Computed values

orthorhombic Rh5Si3 in Pbam, r2SCAN-relaxed structure, c < a < b by PBEsol + Boltzmann transport with a constant mean free path (remark: the same calculation in r2SCAN missed its lab check) => apparent charge-carrier density from the modulus of the mean Hall constant at 295 K 3.66 ×10²² cm⁻³, μ_H(295 K) per nm of mean free path 0.903 cm²/Vs
η-MgZn2, geometry optimized at the r²SCAN level by LAK + Boltzmann transport with a constant mean free path (remark: the same calculation in r2SCAN missed its lab check) => apparent charge-carrier density from the modulus of the mean Hall constant at 295 K 1.46 ×10²² cm⁻³, μ_H(295 K) per nm of mean free path 2.45 cm²/Vs
B2 AuZn in Pm-3m, geometry optimized at the r²SCAN level by r²SCAN + spin-orbit coupling + Boltzmann transport with a constant mean free path (remark: the same calculation in r2SCAN missed its lab check; the lattice has imaginary phonons at 295 K in one or more functionals) => apparent charge-carrier density from the modulus of the mean Hall constant at 295 K 15.9 ×10²² cm⁻³, μ_H(295 K) per nm of mean free path 0.469 cm²/Vs
orthorhombic TaRuTe4 in Pmn2_1, r²SCAN geometry, a < b < c setting by PBEsol + Boltzmann transport with a constant mean free path (remark: the same calculation in r2SCAN missed its lab check; without dispersion, so weakly bound layers or chains may lie too far apart; so anisotropic that a polycrystal's value can lie far from the mean) => apparent charge-carrier density from the modulus of the mean Hall constant at 295 K 0.344 ×10²² cm⁻³, μ_H(295 K) per nm of mean free path 3.51 cm²/Vs
α-WB, geometry optimized at the r²SCAN level by r²SCAN + spin-orbit coupling + Boltzmann transport with a constant mean free path (remark: the same calculation in r2SCAN missed its lab check) => apparent charge-carrier density from the modulus of the mean Hall constant at 295 K 4.52 ×10²² cm⁻³, μ_H(295 K) per nm of mean free path 1.27 cm²/Vs
hexagonal Zr5Pb3Te in P6_3/mcm, geometry optimized at the r²SCAN level by LAK + Boltzmann transport with a constant mean free path (remark: the same calculation in r2SCAN missed its lab check) => apparent charge-carrier density from the modulus of the mean Hall constant at 295 K 0.986 ×10²² cm⁻³, μ_H(295 K) per nm of mean free path 1.43 cm²/Vs
tetragonal Au3Cd5 in I4/mcm, geometry optimized at the r²SCAN level by r²SCAN + spin-orbit coupling + Boltzmann transport with a constant mean free path (remark: the same calculation in r2SCAN missed its lab check) => apparent charge-carrier density from the modulus of the mean Hall constant at 295 K 1.11 ×10²² cm⁻³, μ_H(295 K) per nm of mean free path 2.39 cm²/Vs
orthorhombic SrZnSb2 in Pnma, r2SCAN-relaxed structure, b < c < a by LAK + Boltzmann transport with a constant mean free path (remark: the same calculation in r2SCAN missed its lab check; without dispersion, so weakly bound layers or chains may lie too far apart; its Fermi surface is small, so slight doping could change this greatly) => apparent charge-carrier density from the modulus of the mean Hall constant at 295 K 0.0217 ×10²² cm⁻³, μ_H(295 K) per nm of mean free path 7.85 cm²/Vs